Simulation summary

Task: estimate the TASK result for a •N≡Ga3 dangling bond with an added F, near the interface of SiO₂ on polar-face Al₀.₂₅Ga₀.₇₅N (1.1 Å into the Al0.25Ga0.75N from interface 2, the N face, (000-1), of Al0.25Ga0.75N against SiO2) (remark: one site in one model; shallow levels aren't counted; a lower structure may be missing; the passivant doesn't stay bonded at the defect; the defect moves or rebonds away from this site; the carrier is trapped on other atoms nearby).
Answer: stable charge with the Fermi level at the VBM of Al0.25Ga0.75N 1 e and stable charge with the Fermi level at the CBM of Al0.25Ga0.75N -2 e